Simulation summary

Crystal; Symmetry; Case; Functional; Remark; Result
cubic RuO2; Fm-3m, No. 225; -; GFN1-xTB (tight binding); -; E − E_rutile 352.1 meV atom⁻¹
tetragonal ordered Ba0.5Sr0.5ZrO3; P4/mmm, No. 123; P4/mmm ordering, 33% unlike pairs; PBEsol; -; "volumetric mass density 5.817 g/cm^3; mean NN distance 2.242 Å"
trigonal AsGa3N4; P3m1, No. 156; -; r2SCAN; -; formation energy -0.14 eV atom⁻¹
monoclinic MgCdZnO3; P2_1, No. 4; -; mBJ; -; computed minimum direct band gap 2.732 eV
tetragonal TiNbN2; P4/mmm, No. 123; -; LDA; -; density of states within about 0.2 eV of the Fermi energy 0.483 states/eV per atom
zinc-blende MgSe; F-43m, No. 216; constrained to the AgSe lattice; SevenNet-0 (machine-learned potential); -; "longitudinal wave speed cL in a polycrystal 4.806 km/s; speed of sound (shear waves, polycrystal) 2.418 km/s; θD from the mean sound velocity 270.0 K"
rhombohedral HgMnTe2; R3m, No. 160; -; rSCAN; not the ground state; highest spin magnetic moment among all atomic sites 4.327 μ_B
tetragonal AuO2; P4_2/mnm, No. 136; -; r2SCAN; doubtful: it includes the strain energy of another functional's geometry; ΔE relative to Cmcm -142.0 meV atom⁻¹
hexagonal MoCo9; P-6m2, No. 187; -; PET-OMat-S (machine-learned potential); -; bulk modulus B0 188 GPa
monoclinic ordered Sn0.5Ge0.5Se0.25Te0.75; Cm, No. 8; -; r2SCAN; -; computed minimum direct band gap 0.592 eV
MgTi2P2O10; P21/c; -; PBE; doubtful; electron effective mass 3.36 m0
hexagonal TaV2N3; P-6m2, No. 187; constrained to the TaNb2N3 lattice; RPBE; doubtful; density of states within about 0.2 eV of the Fermi energy 0.127 states/eV per atom